Simulation summary

| crystal | system | method | remark | log₁₀ of the reaction probability per gas-surface collision at 300 °C, without blocking by the layer |
|---|---|---|---|---|
| H abstraction step Ir(N,N′-dimethylacetamidinate)(CO)$_{2}$* → Ir(CH$_{3}$NC(CH$_{3}$)NCH$_{2}$)(CO)$_{2}$* + H* on iridium(111) at a CH$_{3}$ precoverage of 6.2 nm⁻² | 1.61 nm² cell, Me-amd: N,N'-dimethylacetamidinate | harmonic transition-state theory on RPBE//rev-vdW-DF2 | may be too fast, as any rise to the separated fragments isn't counted | -28.7 |